[HSE06] monoclinic ZrO2 [P21/c], Ge on Zr's site next to N on O's site, charge 0, spin 1/2, on the O site with 3 Zr at a mean 2.09 Å, about C1 symmetry, nucleus: Zr with 6 O at 2.05 to 2.31 Å and 1 N at 2.25 Å, 2.25 Å from the atom with the most spin (remark: this charge is never the stable one): quadrupolar coupling constant of ⁹¹Zr = -28.3 MHz, electric field gradient asymmetry parameter = 0.77, Voronoi atomic spin population ρ = -0.009 electrons, s-orbital spin population in the atom's PAW sphere = -0.003 electrons, p-orbital spin population in the atom's PAW sphere = -0.001 electrons, d-projected spin magnetization within the atom's PAW sphere = -0.009 electrons
[PBEsol on HSE06 geometries] HZO [Pc, #7], carbon dopant on an oxygen site paired with a scandium dopant on a hafnium site, polar orthorhombic phase, Hf and Zr in alternate (001) planes, charge +2, spin 1/2, on the O site with 1 Hf and 2 Zr at a mean 2.11 Å, about C1 symmetry, nucleus: Zr with 7 O at 2.09 to 2.26 Å, 3.21 Å from the atom with the most spin (remark: the sign means little, as η is near 1): quadrupolar coupling constant of ⁹¹Zr = 20.8 MHz